DFT results

Task: estimate the hybrid DFT (HSE06) result for the ordered Hf0.5Ti0.5Ge2(110) surface (C2/m) (5.9 Å thick film).
Answer: DOS near E_F (about ±0.2 eV) 0.359 states/eV per atom